Calculated properties

cubic Ca3Cr2O12Si3 (space group Ia-3d) | r²SCAN+U | computed band gap 3.76 eV
monoclinic Sc2Zr (100) (space group C2/m) | r2SCAN | E_vac − EF 2.85 eV
orthorhombic PdSr4Zn3 (space group Pmm2) | r2SCAN | atomic volume 30.3 Å^3/atom
tetragonal Au5InSi (space group P4/mmm) | r2SCAN | shear modulus G 26 GPa | elastic modulus (E) 72 GPa
monoclinic As2STe2 (40-1) (space group C2/m) | r²SCAN+rVV10 | specific surface energy 0.29 J m-2
monoclinic O5Pb2Te (space group C2/c) | r²SCAN+rVV10 | mass density 8.87 g/cm^3 | energy relative to competing phases -31 meV/atom | atomisation energy per atom 4.19 eV/atom; vs experiment: density = 8.806 g/cm³ (ottoite, calculated from X-ray cell)
Ta3AlC (space group Cmcm) | PBEsol | ΔEf -0.48 eV/atom
tetragonal AgCdGaTe3 (space group I-42d) | r2SCAN | net spin moment 0.00 Bohr magnetons per atom
tetragonal Au4V (space group I4/m) | r2SCAN | atomic volume 17.0 Å^3/atom
orthorhombic AsGe23N24V72 (space group Fmm2) | r2SCAN | mass density 6.75 g/cm^3 | energy relative to competing phases 15 meV/atom | atomisation energy per atom 5.34 eV/atom | total DOS at the Fermi energy 0.60 per eV per atom
Mn2Sn3O8 (space group C2/m) | r²SCAN+U | net spin moment 0.00 Bohr magnetons per atom
trigonal CrO6ScTe (space group P-31c) | r2SCAN | largest local moment 2.38 Bohr magnetons | saturation magnetisation μ_0M_s 0.00 T | lowest energy among non-FM spin configurations, referenced to FM -9 meV per magnetic atom
tetragonal niobium monophosphide (space group I41md), temperature: 1600 | PET-MAD corrected by r²SCAN, by classical dynamics at 300 K | linear thermal expansion coefficient at 300 K from molecular dynamics with a DFT-corrected potential 6.6 ×10⁻⁶ K⁻¹
hexagonal scandium(III) bromide (space group P63/mmc) | HSE06 | computed minimum vertical gap between the valence and conduction bands 3.24 eV | computed energy gap including spin-orbit interaction 3.22 eV; vs experiment: ScBr3 (R-3): optical gap = 3.5 eV (p to d band edge, approximate, optical absorption)
Ta6Nb3Te2S3 (space group P21/m), (001) surface | r2SCAN | specific surface energy 0.50 J m-2
orthorhombic iron diboride (space group Pnma) | PBEsol | shear modulus G 249 GPa | elastic modulus (E) 598 GPa